- rhombohedral CsPoF6 (space group R-3m): r2SCAN shifted to the HSE06 gap birefringence Δn at long wavelengths 0.026, birefringence at a wavelength of 589 nm 0.023, lowest photon energy with direct absorption coefficient α_dir ≥ 1 μm⁻¹ 1.67 eV